First-principles data

With MACE-MPA-0 (machine-learned potential), we obtain for rock-salt YS (space group Fm-3m) (on the lattice of ErS) (remark: without LO-TO splitting) a highest optical phonon frequency at Γ of 265 cm⁻¹.